* hexagonal HfWN2 (P-6m2, hexagonal): DFT (PBE) density of states within about 0.4 eV of the Fermi energy 0.394 states/eV per atom